Calculated properties

Task: estimate the LDA result for SnZnCr₄C₂ in P6̄m2 (lattice parameters set to Cr₄ZnGeC₂ values).
Answer: magnetic moment per atom 0.00 μB/atom

Q: What does GGA-PBE give for Al3In in Pm-3m?
A: The lowest Γ-point phonon frequency excluding acoustic modes (imaginary reported as negative) is 78.46 cm⁻¹.

Q: What does GGA-PBEsol give for PdAs2 in C2/c?
A: The electron effective mass m* is 0.21 m_0.

Q: What does PET-OMat-S (machine-learned potential) give for an atomically thin sheet of MoSe₂ (remark: without LO-TO splitting)?
A: The top zone-centre optical mode is 346 cm⁻¹.

Task: estimate the r²SCAN result for FeIn2S4 in Fd-3m (no spin) (remark: doubtful: it includes the strain energy of another functional's geometry).
Answer: energy relative to the ferromagnetically initialized state 1985 meV per Fe atom

Task: estimate the PET-OMat-S (machine-learned potential) result for In3GaSb2Bi2 in Cm.
Answer: lowest Γ-point phonon frequency excluding acoustic modes (imaginary reported as negative) 16.47 cm⁻¹

Q: What does r²SCAN give for PbIr in Pm3̄m?
A: The density is 17.30 g/cc, the nearest-neighbor distance averaged over all atoms is 2.920 angstrom, the unit-cell edge length a is 3.372 angstrom and the minimum distance from Pb to any other atom is 2.920 angstrom.

Q: What does GFN1-xTB (tight binding) give for AlGa₅N₆ in Cm?
A: The shear modulus (VRH average) is 52.03 GPa, the Hill Young's modulus E_H is 132.5 GPa, the ν_H is 0.274, the empirically estimated Vickers hardness is 7.857 GPa, the v_L (polycrystal) is 5.807 km s⁻¹ and the isotropic aggregate V_S is 3.242 km s⁻¹.

Task: estimate the rigid-ion Morse (force field) result for TiMg₂SiO₆ in R3.
Answer: shear modulus (VRH average) 79.06 GPa, Hill Young's modulus E_H 206.5 GPa, second-order elastic constant C11 347.4 GPa, second-order elastic constant C12 148.1 GPa, second-order elastic constant C13 80.39 GPa and second-order elastic constant C33 299.1 GPa

Q: What does vdW-DF-cx give for WSSe in Cm (+3% uniaxial strain along [010], other dimensions held)?
A: The harmonic mean of the directional hole effective masses is 0.714 m_0, the strain-induced change in total energy is 11.38 meV atom⁻¹ and the longitudinal stress in uniaxial tension (+) or compression (−) is 6.066 GPa.

Task: estimate the r²SCANh result for MnMgSe₂ in P4̄m2 (pressure: 1 GPa).
Answer: magnetic moment per atom 0.00 μB/atom

Task: estimate the GFN1-xTB (tight binding) result for Al₆P₅As in P4̄m2.
Answer: atomic volume 21.5 A^3/atom

Q: What does WC give for YN in P6̄m2 (remark: doubtful: it includes the strain energy of another functional's geometry)?
A: The energy difference ΔE vs. the rock salt (B1) structure is 474.6 meV atom⁻¹.

Q: What does GGA-PBEsol give for Ga₃In₅P₃Sb₅ in Pm?
A: The ΔH_f is -0.09 eV per atom.

Q: What does GGA-PBEsol give for SnMg₂GeO₆ in R3?
A: The atomic volume is 10.5 A^3/atom.

Q: What does AM05 give for HfWN2 in P-3m1?
A: The atomic volume is 10.6 A^3/atom.